DFT results

* hexagonal Hf2As (P-62m, #189): LDA density of states within about 0.2 eV of the Fermi level 0.798 states/eV per atom
* (110) cubic TaW2Mo surface (F-43m, #216), t_film = 6.7 Å: HLE17 density of states within about 0.2 eV of the Fermi level 1.070 states/eV per atom
* L12 TiPd3 (Pm-3m), (311) surface, 4.7 Å film: LDA density of states within about 0.2 eV of the Fermi level 0.601 states/eV per atom
* (0001) rhombohedral VW8Mo4 surface (R-3m, #166), t_film = 11.7 Å: PBEsol density of states within about 0.2 eV of the Fermi level 0.707 states/eV per atom
* tetragonal Mg2CdN2 (I4/mmm, #139): PBEsol density of states within about 0.2 eV of the Fermi level 0.223 states/eV per atom, shear modulus (Hill average) 50.06 GPa, Young's modulus (Hill average) 130.2 GPa, elastic constant C11 198.0 GPa, elastic constant C12 42.87 GPa, elastic constant C13 48.13 GPa
* (110) cubic HfMnIr2 surface (Fm-3m, #225), t_film = 8.9 Å: HSE06 density of states within about 0.2 eV of the Fermi level 0.381 states/eV per atom, spin polarisation near the Fermi level 3.88 %, largest spin moment on one atom 4.456 μB
* (100) tetragonal MnCo4Ni4 surface (I4/mmm, #139), t_film = 11.1 Å: HSE06 density of states within about 0.2 eV of the Fermi level 0.227 states/eV per atom, spin polarisation near the Fermi level -1.69 %, largest spin moment on one atom 3.834 μB
* PtAuAg2 (C2/m), (010) surface, 5.6 Å film: r²SCAN density of states within about 0.2 eV of the Fermi level 0.293 states/eV per atom
* (100) tetragonal HfTi2Ga2 surface (P4/mbm, #127), t_film = 14.4 Å: HSE06 density of states within about 0.2 eV of the Fermi level 0.774 states/eV per atom
* Zr2MoRh (Fm-3m), (110) surface, 6.9 Å film: r²SCAN density of states within about 0.2 eV of the Fermi level 1.090 states/eV per atom
* (010) orthorhombic RuCo2Ni2Al5 surface (Amm2, #38), t_film = 4.0 Å: HSE06 density of states within about 0.2 eV of the Fermi level 0.262 states/eV per atom, spin polarisation near the Fermi level 16.22 %, largest spin moment on one atom 2.028 μB
* (110) monoclinic Hf5CN4 surface (C2/m, #12), t_film = 12.1 Å: PBEsol density of states within about 0.2 eV of the Fermi level 0.305 states/eV per atom
* (10-11) rhombohedral Ta3In2Se6 surface (R32, #155), t_film = 15.1 Å: LDA density of states within about 0.2 eV of the Fermi level 0.321 states/eV per atom
* (100) tetragonal TiTaCu surface (P4/nmm, #129), t_film = 9.5 Å: HSE06 density of states within about 0.2 eV of the Fermi level 0.672 states/eV per atom
* (11-20) hexagonal HfZrPd4In2 surface (P-6m2, #187), t_film = 11.2 Å: r2SCAN+D3(BJ)+SOC density of states within about 0.2 eV of the Fermi level 0.669 states/eV per atom
* MnCoSn4, slab cut parallel to the (100) plane, ~10 Å thick, outermost Sn replaced by In: PBEsol density of states within about 0.2 eV of the Fermi level 0.826 states/eV per atom, spin polarisation near the Fermi level -22.32 %, largest spin moment on one atom 3.418 μB
* (110) tetragonal HfNbTi3C5 surface (I4mm, #107), t_film = 6.6 Å: PBEsol density of states within about 0.2 eV of the Fermi level 0.182 states/eV per atom
* PdCuZnAl (P4mm), (110) surface, 10.7 Å film: LDA density of states within about 0.2 eV of the Fermi level 0.347 states/eV per atom
* (100) tetragonal IrRhNi2 surface (I-4m2, #119), t_film = 7.2 Å: HSE06 density of states within about 0.2 eV of the Fermi level 0.851 states/eV per atom
* (110) monoclinic Rh5Cu surface (C2/m, #12), t_film = 13.6 Å: AM05 density of states within about 0.2 eV of the Fermi level 1.713 states/eV per atom
* Cs2TaBr2I4 (C2/m): r²SCAN density of states within about 0.2 eV of the Fermi level 0.897 states/eV per atom
* (110) tetragonal Fe5PtPd4 surface (P4/mmm, #123), t_film = 7.6 Å: r²SCAN density of states within about 0.2 eV of the Fermi level 0.693 states/eV per atom, spin polarisation near the Fermi level -67.18 %, largest spin moment on one atom 3.401 μB
* tetragonal SrPdAuSn2 (P4/nmm, #129): PBEsol density of states within about 0.2 eV of the Fermi level 0.425 states/eV per atom
* FeNi6 (R-3): r2SCAN+rVV10 density of states within about 0.2 eV of the Fermi level 0.990 states/eV per atom, spin polarisation near the Fermi level -70.29 %, largest spin moment on one atom 3.131 μB